First-principles data

Formula, Symmetry, Case, Method, Remark, Result
V0.233Ni0.767B, Cmcm, randomly mixed alloy, DFT (r2SCAN), -, volume 8 Å³/atom
Ca2SnO4, Pbam, "N on O's site, site 4g at 0.23 0.05 0, in the growth that favours it most", r2SCAN with HSE06 band edges, -, defect formation energy E^f for a mid-gap Fermi level 2.94 eV
BaThBr6, Pmma, "Se_Br, 4i site at (0.07, 0, 0.86), under the growth conditions most favorable for the defect", r2SCAN+rVV10 with HSE06 band edges, -, defect formation energy at the valence band maximum (q = +3) -0.94 eV; defect formation energy at the valence band maximum (q = +2) -0.43 eV; defect formation energy at the valence band maximum (q = +1) -0.25 eV; defect formation energy at the valence band maximum (q = 0) 0.99 eV; defect formation energy at the valence band maximum (q = -1) 2.65 eV
Ta4C3N, Pm-3m, isolated Cu impurity, DFT (r2SCAN), it replaces Ta; with a chemical potential of -1.38 eV for the replaced atom, heat of solution with respect to the pure elemental solute 1.36 eV